GdCu₁₈In₉Ga₈O₃₆ [P3m1]; DFT-r2SCAN; K_0: 142 GPa
tribarium silicate (Ba₃SiO₅) [I4/mcm]; DFT-HSE06; computed lowest direct bandgap: 5.00 eV
Ca4V2O9 [P-1], (001) surface; r²SCAN+U; surface energy: 0.6 J m⁻²
NbBe₃ intermetallic [R-3m]; r²SCAN+rVV10; volume per atom: 10 Å³/atom
Li₂SiSe₂S [Cmc2₁]; DFT-r2SCAN; magnetic moment: 0.0 μB per atom
Sc₃HfCN₄ [Cmmm]; DFT-r2SCAN; mass density: 5.07 g/cc; ΔE vs. competing phases: 287 meV atom⁻¹; energy of cohesion: 6.68 eV/atom
Y2ThNi2 [C2/m], (10-1) surface; DFT-r2SCAN; work function φ: 2.8 eV
Ta₂FeOsAl₂ intermetallic [Cmcm]; DFT-r2SCAN; maximum atomic magnetic moment μ_max: 2.44 μ_B; magnetisation μ_0M: 0.29 T; magnitude of the spin polarization at the Fermi level: 12 %; energy gain of the FM state over the most stable alternative spin configuration: 23 meV per magnetic atom
LiSr₂AgSe₂F₂ [P-4m2]; DFT-HSE06; magnetic moment: 0.0 μB per atom
HfTi₃Ir₄ intermetallic [I4/mmm]; DFT-r2SCAN; magnetic moment: 0.0 μB per atom
Cd₃(SH)S₂Cl [Pm]; r²SCAN+rVV10; formation energy from the elements: -0.8 eV/atom
CsSc2Se4 [R-3m]; r²SCAN+rVV10 (remark: with most of the surface rearranged); average surface energy γ_avg of the Wulff particle: 0.30 J m⁻²; area fraction of the dominant facet family in the Wulff shape: 36 %; equilibrium morphology flatness: 1; elongation of the equilibrium morphology: 1.13; Wulff crystal sphericity: 0.95; formation energy of a 5 nm nanoparticle: -1.629 eV/atom
Cr₇IrTa₈O₃₂ (chromium iridium tantalum oxide) [P1]; r²SCAN+U (remark: the magnetic order is undecided); magnetic moment: 0.1 μB per atom
Ta₆Au₅C₄ (tantalum gold carbide) [P3m1], (0001) surface plane; DFT-r2SCAN (remark: on the second side of (0001), next to Au); E_FS(H₂O dissociation, adjacent fragments, r²SCAN): 0.72 eV
mercuric fluoride (HgF₂) [P6₃mc]; r²SCAN+rVV10; mass density: 9.52 g/cc; ΔE vs. competing phases: 37 meV atom⁻¹; energy of cohesion: 2.46 eV/atom [observed: HgF2 (Fm-3m): cohesive energy 2.25 eV per atom (heats of formation)]
sulphotsumoite (Bi₃Te₂S); r²SCAN+rVV10; shear modulus G: 19 GPa; modulus of elasticity in tension: 47 GPa
La3SnN [Cmcm]; DFT-r2SCAN; elongation of the equilibrium morphology: 1.06; equilibrium morphology flatness: 1.16; area fraction of the dominant facet family in the Wulff shape: 20 %; average surface energy γ_avg of the Wulff particle: 0.74 J m⁻²; formation energy of a 5 nm nanoparticle: -0.874 eV/atom; Wulff crystal sphericity: 0.95
MnFe₃PTe₂Cl₂ [Pc]; DFT-r2SCAN; K_0: 23 GPa
Ba₂Pd₃PtTl₂In₂ [Pm], (102) surface plane; DFT-r2SCAN; surface energy: 0.7 J m⁻²
Ni₄Al₃Ge (nickel aluminum germanide) [R3], (10-11) surface plane, slab: large; the study of adsorption in BEEF-vdW (on RPBE's structures); BEEF-vdW error estimate for E_ads(Cl): 0.13 eV; BEEF-vdW uncertainty in the adsorption energy of OH: 0.20 eV; BEEF-vdW error estimate for the adsorption energy of Cl relative to that of OH: 0.10 eV
NiPt₃ intermetallic [R-3m]; DFT-r2SCAN; shear modulus G: 77 GPa; modulus of elasticity in tension: 208 GPa
LiSrP (lithium strontium phosphide) [P6₃/mmc]; DFT-HSE06; volume per atom: 22 Å³/atom
BiAlTeO6 [P312]; r²SCAN (on a learned potential's structures, which DFT didn't relax again where its forces were small, with any size correction from that potential's own relaxations); E_m(V_O) along the lowest-barrier path: 1.83 eV
Hg3Zn3Se4S2 [I-42d]; DD-r²SCANH with spin-orbit coupling; DD-r2SCANH minimum direct gap minus fundamental gap: 0.00 eV
Ca15Ru(O2)16 [I4/mmm]; DFT-r2SCAN; volume per atom: 12 Å³/atom
AgMgZnAlTe₄ [Pc]; r²SCAN+rVV10; shear modulus G: 17 GPa; modulus of elasticity in tension: 45 GPa
Zr₂Ge (zirconium germanide) [I4/mcm], (321) surface plane; DFT-r2SCAN; surface energy: 2.1 J m⁻²
K19BaO(CN2)8F3 [Cm], (001) surface; r²SCAN+rVV10; surface energy: 0.3 J m⁻²
TlSrHfSbO₆ [F-43m]; DFT-r2SCAN; energy separation to the next conduction band at the CBM: 1.87 eV; minimum splitting between the top two valence bands near the VBM: 1.32 eV; lowest hole effective mass in any crystal direction: 1.02 m_0; maximum eigenvalue of the hole effective-mass tensor: 1.02 m_0; abs(E_v↑ − E_v↓): 0.00 eV; vertical energy spacing from the valence band edge to the next band below: 1.42 eV
Cu₃PSe₂S₂ [Pmn2₁]; a fit to the RPA's screening (on r²SCAN's bands); range-separation parameter μ: 1.28 Å⁻¹
ScZrBe2Si2 [P-3m1]; DFT-r2SCAN; mass density: 3.95 g/cc; ΔE vs. competing phases: 6 meV atom⁻¹; energy of cohesion: 5.14 eV/atom; electronic density of states at the Fermi level N(E_F): 0.30 per eV per atom
Sr13Bi6O4 [P4mm]; DFT-r2SCAN; volume per atom: 31 Å³/atom